Simulation summary

| Formula | Space group | Theory | Remark | Result |
|---|---|---|---|---|
| Pt2CdZn | P4/mmm | DFT-r2SCAN | not checked against measurements | λ 0.149; a-axis transport EPC constant 0.154; λ_tr,c 0.154; logarithmic average phonon frequency ω_log 11.1 meV |
| ZrNi2Al5 intermetallic | I4/mmm | RPBE | not checked against measurements | λ 0.206; a-axis transport EPC constant 0.238; λ_tr,c 0.198; logarithmic average phonon frequency ω_log 21.8 meV |
| tetragonal YC2 | I4/mmm | DFT-r2SCAN | not checked against measurements | λ 0.570; a-axis transport EPC constant 0.735; λ_tr,c 0.621; logarithmic average phonon frequency ω_log 24.7 meV |
| ε-Ti2N | - | DFT-PBEsol | not checked against measurements | λ 0.312; a-axis transport EPC constant 0.335; λ_tr,c 0.317; logarithmic average phonon frequency ω_log 33.5 meV |
| Ti2Rh intermetallic | I4/mmm | DFT-r2SCAN | not checked against measurements | λ 0.160; a-axis transport EPC constant 0.142; λ_tr,c 0.158; logarithmic average phonon frequency ω_log 24.7 meV |
| ruthenium silicide Ru2Si | Pnma | DFT-r2SCAN | not checked against measurements | λ 0.456; a-axis transport EPC constant 0.446; transport electron-phonon coupling constant λ_tr along b 0.462; λ_tr,c 0.465; logarithmic average phonon frequency ω_log 19.2 meV |
| calcium rhodium germanide CaRh2Ge2 | I4/mmm | r2SCAN+SOC | not checked against measurements | λ 0.212; a-axis transport EPC constant 0.222; λ_tr,c 0.214; logarithmic average phonon frequency ω_log 17.5 meV |
| Cu2Al3 intermetallic | P-3m1 | DFT-PBEsol | not checked against measurements | λ 0.243; a-axis transport EPC constant 0.252; λ_tr,c 0.256; logarithmic average phonon frequency ω_log 19.9 meV |